{"compound": "Ca₂IrB₁₀", "space_group": "Pbam, No. 55", "method": "r2SCAN", "real part of the dielectric function at 633 nm": 10, "optical dielectric constant (imaginary part, 633 nm)": 8.3}
{"compound": "Ti₂Pt₉Ge", "space_group": "P4/mmm, No. 123", "method": "r2SCAN", "Ti 3d PDOS at EF (states/eV/Ti atom)": 0.15, "Pt 5d PDOS at EF (states/eV/Pt atom)": 0.32, "Ge 4s PDOS at EF (states/eV/Ge atom)": 0.009, "Ge 4p PDOS at EF (states/eV/Ge atom)": 0.25}